Simulation summary

According to RPBE on rescaled rev-vdW-DF2 geometries, diffusion of subsurface S toward the Si-terminated TaSi2(10-12) surface (θ_S = 1.0 nm⁻², IS: lowest subsurface minimum at depth ≤ 2.15 Å, FS: lowest on-surface minimum) (remark: not checked against measurements; a host atom moved far off its site; metastable, as a structure with a displaced host atom lies over 1 eV lower; a lower route may have been missed) has an overall barrier (without zero-point energy) of 0.55 eV.

At the r2SCAN on r2SCAN+rVV10 geometries level, an Al atom (in C2H6AlO; bonded to O and C, and to 2 O of the surface) of the adsorbed product of the step O-AlEt2* + H2O → O-AlEt(OH)* + C2H6 (earlier: AlEt3 monomer binds at O-H and loses Et as C2H6) on amorphous InGaZnO4 with a surface OH density of 6.9 nm⁻² (areal coverage of 0.86 per square nanometer) (remark: one small patch, and a learned potential made the glass; the surface is metastable, as it has a lower form; the product may have lower forms) shows a Bader charge of Al (ground state) of 2.41 e, a Bader charge of Al (with the core hole, counting its charge) of 2.73 e and an adsorbate's gain of Bader electrons with the core hole (which overstates the charge transfer) of 0.27.

At the HSE06-D3(BJ) level, the band of the antisymmetric Hf-Cl stretch of Cl bonded to Hf (mixed with the symmetric Hf-N stretch of NH2 bonded to Hf and Si; one mode per cell) at the reacting site after the step N-H* + HfCl4 → N-HfCl3* + HCl on α-cristobalite SiO2(101) surface with 4.9 NH2/nm² (in-plane cell area of 1.6 nm²) (remark: one of several forms of this termination; the product may have lower forms) shows a mean length of the stretching bonds of 2.409 Å.

At the r2SCAN+rVV10 level, polar orthorhombic (Pca21) HfO2 with Y on 12.5% of the cation sites and compensating vacancies on 3.12% of the O sites, with the dopants filling adjacent cation planes in turn, normal to the polar phase's c axis (stress-free, Hf28Y4O62 cell, uniform polarization reversal through the tetragonal structure) (remark: not checked against measurements; a more distorted form of the stress-free polar phase is lower) shows a switching barrier of 34.6 meV per formula unit and an energy of the reversed state relative to the start, with the dopants left in place of 11.3 meV per formula unit.

At the optB88-vdW on rev-vdW-DF2 geometries level, an ordered monolayer of the thiol C11H22S (R-SH → RS* + H*, R = undec-10-enyl, H* on a surface anion) on pristine m-ZrO2(-111) (remark: not checked against measurements; a small difference, which magnifies errors; at one density or more, protons moved, so the layer isn't quite the equation's product) shows a reaction energy per added molecule (on going from 2.25 to 4.51 per nm², negative if favourable) of -1.9 eV.

At the LAK ΔSCF on r2SCAN geometries level, an O atom (neighbours Ga at 1.85 Å (which has 4 O), Ga at 1.86 Å (5 O), Zn at 2.08 Å (4 O); 3.37 Å from the defect) at an O vacancy with one H 3.9 Å away (charge -1; as H on metal; the missing O was bonded to 1 In and 2 Ga; the metals nearest to the vacant site are In at 1.4 Å, Ga at 1.7 Å, Zn at 2.2 Å, Ga at 2.8 Å and Zn at 3.6 Å) in amorphous multicomponent oxide with In, Ga and Zn cations in a mole ratio of 1:2:1 (remark: not checked against measurements; a learned potential made the glass; metals trap two of the electrons, and in HSE06 such forms are almost never as stable as charge +1; without the cell's charged background, about 0.2 eV higher per unit of positive charge) shows a core-level O 1s binding-energy shift (relative to its element's mean in the defect-free film) of -0.09 eV.

According to r2SCAN molecular dynamics, one impact of a neutral 25 eV Ar atom on bare anatase TiO2(101) (perpendicular incidence, aimed 0.1 Å off the highest Ti atom, path 1.58 Å from O (at the top) and 0.10 Å from Ti (0.9 Å below the top), substrate at 0 K, depths from the host's highest atom, positive downward, negative above) (remark: one trajectory, not a mean) has a distance from the projectile to its nearest atom (at 1.2 fs) of 3.73 Å, a distance from the projectile to its nearest atom (at 7.1 fs) of 3.15 Å, a distance from the projectile to its nearest atom (at 13 fs) of 2.61 Å, a distance from the projectile to its nearest atom (at 18.9 fs) of 2.17 Å, a distance from the projectile to its nearest atom (at 26.3 fs) of 1.64 Å and a distance from the projectile to its nearest atom (at 29 fs) of 1.55 Å.

According to optB88-vdW on rev-vdW-DF2 geometries, an ordered monolayer of the thiol C11H25NS (R-SH → RS* + ½ H2, R = 11-aminoundecyl) on clean Pt(111) (packing density 4.28 molecules/nm², 2 per supercell) (remark: not checked against measurements; noisy by about 0.05 eV) has a work function of the uncoated surface of 6.00 eV.

At the r2SCAN level, SiC (polytype 4H, P63mc) with 7.6×10²⁰ cm⁻³ of Cd impurities at 1.56% occupancy of the C sublattice (neutral dopant in a periodic supercell, hexagonal site with 4 Si neighbors, undoped r2SCAN lattice parameters, 3m site symmetry, without SOC) (remark: not checked against measurements) shows a magnetic moment per dopant of 2 μB, a magnetic moment on Cd of 0.39 μB and a magnetic moment on Cd's neighbors of 0.43 μB.

At the PBEsol on HSE06 geometries level, a nearest-neighbor Al_{Ge}–Al_{Ge} pair in argutite (germania) (charge -1, spin 1/2, about Cs symmetry, nucleus: O with 2 Ge at 1.85 to 1.88 Å and 1 Al at 1.88 Å, 2.65 Å from the atom with the most spin, mean of 2 alike) shows an isotropic ¹⁷O hyperfine coupling a of -2.05 MHz, an axial ¹⁷O hyperfine coupling b (A∥ = a + 2b) of -6.38 MHz, a quadrupole coupling eQVzz/h of ¹⁷O of 5.86 MHz and a net spin on the atom (in its Voronoi cell) of 0.038 electrons.

According to HSE06 on r2SCAN geometries, an O atom (neighbours Zn at 1.97 Å (which has 4 O), Zn at 1.98 Å (4 O), Zn at 2.02 Å (3 O), Zn at 2.05 Å (4 O); 3.86 Å from the defect) at an O vacancy holding one H (charge 0; as H on metal; the missing O was bonded to 1 Ga and 3 Zn; nearest metals Zn at 1.7 Å, Zn at 2.0 Å, Zn at 2.1 Å, Ga at 2.2 Å and Zn at 3.3 Å) in gallium zinc oxide (amorphous, 1 Ga per 2 Zn) (remark: a learned potential made the glass; this form is never the stable one in HSE06) has a net s spin on the atom (in its PAW sphere) of 0.004 electrons and a net p spin on the atom (in its PAW sphere) of 0.033 electrons.

According to r2SCAN with HSE06 band edges, interstitial Al in ZrSiO4 (space group I41/amd) (in the growth that favours it most, with chemical potentials relative to the elements of -1.3 eV for Al) (remark: a lower state may be missing; an unsure finite-size correction; not checked against measurements) has a formation energy with Fermi level at valence band top (charge +3) of -8.52 eV and a formation energy with Fermi level in mid gap of 1.15 eV.